Simulation summary

1. Zr2NbAu (P4/mmm), (110) surface, 4.8 Å film: PBEsol+DMFT computed band gap 0.00 eV
2. GaPd6Ba2As (R-3m), neutral Pd-site vacancy (V_Pd), 30-atom cell, μi = μi(pure element): PBEsol formation energy 1.01 eV
3. Nb3TeCl7 (P-3m1), two-dimensional structure, 1 ML: rVV10 (remark: doubtful) electron affinity 4.79 eV
4. NiBa2Te4O10Cl2 (P-1), neutral Cl-site vacancy (V_Cl), supercell of 38 atoms: HSE06 computed widest gap near the Fermi level 1.951 eV, computed gap between filled and empty levels 1.951 eV, net spin moment of the cell 3 μB, largest spin moment on one atom 1.721 μB
5. HgP2 (Cm): r2SCAN+SOC (remark: doubtful) hole mass (harmonic mean over directions) 1.857 m_e
6. ReMo2TaSe8 (Pmm2), neutral Mo-site vacancy (V_Mo) (site 1 of 2), supercell of 24 atoms: HSE06 density of states within about 0.4 eV of the Fermi level 0.199 states/eV per atom, largest spin moment on one atom 0.448 μB
7. Ti2CF2 (P-3m1): HSE03 density of states within about 0.4 eV of the Fermi level 0.271 states/eV per atom
8. FeB (Cmcm), Co atom occupying a Fe lattice site (Co_Fe), 1 of 12 replaced: PBEsol+DMFT largest lasting moment of a d shell in the paramagnet 1.126 μB, largest instantaneous moment of a d shell 1.960 μB
9. Cu3CoAlTa (R3m): PBEsol (remark: doubtful: the cell and its end members may not have kept one structure) energy of mixing from TaAlCo4 and TaAlCu4 in the F-43m structure -36.79 meV/atom
10. (100)-oriented GaHg2CsSe4 surface (I222), t_film = 13.3 Å: r2SCAN electron affinity 3.42 eV
11. NbAlMg4O8 (F-43m), neutral Mg-site vacancy (V_Mg), 56-atom cell, μi = μi(pure element): HSE06 (remark: doubtful: it includes the strain energy of another functional's geometry) formation energy 8.94 eV
12. Hg3TeSe2 (Cmc2_1): PBEsol volume 30.8 Å³ per atom
13. kagome-staircase V2Ni3O8, F atom occupying an O lattice site (F_O) (site 2 of 3), 1 of 16 replaced: TM (remark: doubtful) net spin moment of the cell 11 μB, largest spin moment on one atom 1.576 μB
14. BaCaPb (P4/nmm), (101) surface, 13.3 Å film: r2SCAN+rVV10 electron affinity 3.81 eV
15. Pt3SnS8 (P2/m), two-dimensional structure, 3-layer-thick film: HSE06+D3 ionization energy 6.59 eV
16. CaAuBi (R-3m), neutral Ca-on-Au antisite, 24-atom cell: r2SCAN mean outward shift of the defect site's first shell of neighbours 0.016 Å, largest shift of a host atom 0.430 Å